DFT-HSE06 gives the F–Ba complex ($\mathrm{F_{O}}$–$\mathrm{Ba_{Hf}}$) in m-hafnia (charge 0, spin 1/2, on the O site with 3 Hf at a mean 2.08 Å, about C1 symmetry, nucleus: Hf with 7 O at 1.98 to 2.36 Å, 2.27 Å from the atom with the most spin) (remark: this charge is never the stable one; the isotropic part lacks core polarization) a smallest-magnitude principal value of the ¹⁷⁷Hf hyperfine tensor of -19.7 MHz, an intermediate-magnitude principal value of the ¹⁷⁷Hf hyperfine tensor of -20.6 MHz and a ¹⁷⁷Hf A-tensor eigenvalue of largest magnitude of -22.0 MHz.